DFT results

compound & system & method & remark & result \\
\hline
gas-phase dissociative electron attachment e⁻ + PCl2(NEt2) → PCl2⁻ + NEt2 & - & B2GP-PLYP-D3(BJ)//ωB97X-D3(BJ) & not checked against measurements & thermochemical threshold energy at 0 K 1.56 eV \\
low-density a-InGaZnO$_4$ (ρ = 5.24 g/cm³) & Ga atom (neighbours O at 1.85, 1.87 and 1.89 Å; nearest metal Zn at 2.84 Å; 1.78 Å from the defect) with the most spin in its sphere at an O vacancy (charge +1; the missing O was bonded to 2 Ga and 1 Zn; nearest metals Zn at 1.8 Å, Ga at 1.8 Å, Ga at 2.8 Å, Ga at 3.7 Å and In at 3.9 Å) & LAK on r2SCAN geometries & not checked against measurements; a learned potential made the glass; the isotropic part lacks core polarization; this form is never the stable one in HSE06 & isotropic ⁶⁹Ga hyperfine coupling 2156 MHz; principal ⁶⁹Ga hyperfine value (smallest in size) 2082 MHz; principal ⁶⁹Ga hyperfine value (middle in size) 2082 MHz; principal ⁶⁹Ga hyperfine value (largest in size) 2304 MHz \\
B-doped Ge (Fd-3m, 8.1×10²⁰ cm⁻³, 1.85 at.% substitutional B) & regularly spaced neutral dopants, constrained to the pristine r2SCAN cell, no SO coupling, CBM assigned to the L point & HSE06 on r2SCAN geometries & not checked against measurements & dopant scattering potential for holes (rms matrix element times cell volume, between states 0.64 Å⁻¹ apart and 0.47 eV from the band edge) 8 eV Å³ \\
amorphous gallium-zinc oxide (1:1 Ga:Zn) & Ga atom (neighbours O at 1.82, 1.85 and 1.94 Å; H at 1.64 Å; nearest metal Ga at 2.92 Å; 1.64 Å from the defect) at an O vacancy holding one H (charge 0; as H on metal; the missing O was bonded to 2 Ga and 1 Zn; nearest metals Ga at 1.8 Å, Zn at 2.0 Å, Ga at 2.9 Å, Zn at 3.0 Å and Zn at 3.1 Å) & LAK on r2SCAN geometries & a learned potential made the glass; this form is never the stable one in HSE06 & net s spin on the atom (in its PAW sphere) 0.006 electrons; net p spin on the atom (in its PAW sphere) 0.010 electrons; net d spin on the atom (in its PAW sphere) 0.001 electrons \\